Computed values

Crystal & Space group & Functional & Result \\
\hline
Li$_4$ICl$_3$ & I-42m, No. 121 & r²SCANh & formation energy from the elements -1.90 eV atom⁻¹ \\
Cs$_4$Ti$_3$F$_{12}$ & Immm, No. 71 & r²SCAN+U & atomic volume 17.7 A^3/atom \\